the elementary step AlH2* + CuCl* → AlH2Cl* + Cu* on Al-terminated θ-CuAl2(001) was studied in RPBE//rev-vdW-DF2 (remark: the saddle is only one stage's, and another may be higher; a lower minimum lies just before the saddle; DFT didn't follow the whole path), where its activation energy relative to the separately adsorbed reactants equals 0.20 eV.

C trapped at a vacancy of Ir in IrSi (Pnma) (C next to 3 Si and 1 Ir, including the vacancy's formation, C taken from CH4 with release of H2, removed Ir referred to the pure element) was studied in RPBE on rescaled r²SCAN geometries (remark: not checked against measurements), where its heat of solution without zero-point correction equals 5.03 eV and its energy of solution corrected for zero-point vibrations using r2SCAN frequencies equals 4.50 eV.

An In atom (bonded to 5 O; 2.69 Å from the defect) at interstitial H (charge +1; as a hydroxyl; nearest metals Zn at 2.2 Å, Ga at 2.4 Å, Zn at 2.6 Å, Zn at 2.7 Å and In at 2.7 Å) in amorphous InGaZnO4 (cooled at 270 K/ps) was studied in r²SCAN (remark: such values missed their lab check, which had only other elements; a learned potential made the glass), where its nuclear quadrupole interaction constant C_Q(¹¹⁵In) equals 317 MHz and its ηQ equals 0.59.

Within r²SCAN, GaAs (F-43m) (in compression along [100], other stresses relaxed) is found to have a compressive Cauchy stress at a compressive strain of 24% of 9.56 GPa, a compressive Cauchy stress at a compressive strain of 26% of 9.45 GPa and a compressive Cauchy stress at a compressive strain of 28% of 9.24 GPa.

O substituting for N at the 180° domain wall on (21-30) in wurtzite AlN (an IDB* with a kink every 2½ cells, whose step moves those kinks, charge +1, one defect per 82 Å² of wall) was studied in HSE06 on r²SCAN+rVV10 geometries (remark: not checked against measurements; uncorrected for its images' field, which can attract the wall), where its binding energy between defect and domain wall, Eb > 0 for attraction equals 0.145 eV and its magnitude of ΔE between the domains on either side of the wall equals 0.000 eV.

the reaction NH3* → NH2* + H* on Ru(0001) precovered with 1.3 chd per nm² (1.59 nm² cell, chd: 1,3-cyclohexadiene) was studied in rev-vdW-DF2 (remark: this method missed its lab check on clean surfaces' barriers; the search may have missed a lower arrangement of the layer), where its forward activation barrier from the adsorbed reactant equals 1.18 eV and its activation barrier for the back reaction starting from separately adsorbed products equals 1.39 eV.

Within ωB97M-V//ωB97X-D3(BJ), the protolysis reaction NbCl5(g) + (CH3)2NNH2(g) → Nb(CH3N(CH3)NH)Cl4(g) + HCl(g) (remark: this method missed its lab check on transition metals' reaction enthalpies) is found to have a ΔrH(298 K) of -43.7 kJ/mol, a ΔGr at 1 bar and 100 °C of -34.5 kJ/mol, a ΔGr at 1 bar and 200 °C of -32.1 kJ/mol, a ΔGr at 1 bar and 300 °C of -30.0 kJ/mol and a ΔGr at 1 bar and 400 °C of -27.9 kJ/mol.

Vacancy-assisted diffusion of substitutional nitrogen on oxygen sites in monoclinic O2Zr (#14) (path: the lowest for long-range travel within one plane, charge +1) was studied in HSE06 (remark: a rival form or path lies close; not checked against measurements), where its lowest principal component of the activation elastic dipole tensor, transition state minus the orientation average of the ground state (positive if the crystal expands) equals -5.6 eV, its intermediate principal component of the activation elastic dipole, saddle point minus orientation-averaged ground state (positive if it expands the crystal) equals 0.6 eV and its largest eigenvalue of ΔPij = Pij(saddle) − ⟨Pij(ground state)⟩ averaged over orientations (positive for lattice expansion) equals 2.9 eV.

Within r²SCAN ΔSCF, an In atom (with a share of the trapped electrons; neighbours O at 2.13, 2.23, 2.26 and 2.34 Å; nearest metal In at 2.85 Å; 2.78 Å from the defect) at interstitial H (charge -1; as a hydroxyl; nearest metals Zn at 2.6 Å, Ga at 2.6 Å, In at 2.8 Å, Ga at 2.9 Å and Zn at 3.3 Å) in amorphous In-Ga-Zn oxide (In:Ga:Zn = 3:2:1) (remark: not checked against measurements; a learned potential made the glass; metals trap two of the electrons, and in HSE06 such forms are almost never as stable as charge +1; includes a lasting rearrangement of the glass; without the cell's charged background, about 0.2 eV higher per unit of positive charge) is found to have an In 3d core-level binding energy shift relative to the In average in the defect-free film of -0.39 eV.

A native silicon interstitial in LuSi (lutetium silicide) (#63) was studied in PBEsol + dilute-defect thermodynamics (remark: not checked against measurements), where its low-temperature effective formation energy at exact stoichiometry equals 3.16 eV.

Within r²SCAN+rVV10, one W atom on free-standing pristine graphene, at 6% biaxial tension (remark: not checked against measurements; assumes that the spin changes freely) is found to have a permeation barrier across the sheet, referenced to the landing site of 1.83 eV.

A Hf atom (bonded to 6 O at 2.03 to 2.38 Å and 1 Cl at 2.64 Å; bonded to the added Cl; 3.5 Å into the amorphous HfO2 from the electrode's outer plane) at interstitial Cl (2.3 Å into the amorphous HfO2 from the electrode's outer plane) in a stack of metal-insulator-metal stack (amorphous HfO2, TiN(001) electrodes, O excess of 5.2 atoms/nm²) was studied in r²SCAN ΔSCF (remark: atoms' shifts narrowly missed their lab check; one small model of the interface; the stack has a lower, rebuilt form; includes a wider rearrangement of the stack; the oxide's binding energies are probably too high), where its Fermi-referenced Hf 4f binding energy of the solid minus the vacuum-referenced value for HfF4 gas equals -8.54 eV.

The reaction H* + H* → H2(g) (recombinative desorption) at neighbouring atoms of two dimers in one row (Si-H and Si-H) on otherwise clean Si(001)-2×1 with one Ga atom in the nearest like top site not bonded to the site (2.36 nm² cell) was studied in rev-vdW-DF2//r²SCAN+rVV10 (remark: not checked against measurements; a bare dimer is flat rather than buckled in some state; includes a rearrangement after desorption), where its E_des of the gaseous product equals -0.45 eV.

tetragonal (P42/nmc) HfO2 with Y on 12.5% of the cation sites and compensating vacancies on 3.12% of the O sites (clamped to the polar phase's (001) plane at 0% biaxial strain, in its own lowest orientation, one quasi-random Hf28Y4O62 cell) was studied in r²SCAN+rVV10 (remark: not checked against measurements; the tetragonal cell is distorted, and is tetragonal only on average), where its one third of the trace of the optical dielectric tensor equals 4.58.

Within r²SCAN+rVV10//rev-vdW-DF2, AlBr2I(ads) → AlBr2(ads) + I(ads) on Al-terminated Al3Ta(110) (remark: the same calculation in rev-vdW-DF2 missed its lab check) is found to have a forward activation barrier from the adsorbed reactant of 0.42 eV and an energy of the activated complex relative to the reactant in the gas phase of -2.21 eV.

the gas-phase ion-pair formation e⁻ + MoCl2(OH) → MoCl(OH)⁺ + Cl⁻ + e⁻ was studied in ωB97M-V//ωB97X-D3(BJ) (remark: not checked against measurements), where its 0 K thermochemical limit for the reaction equals 8.47 eV.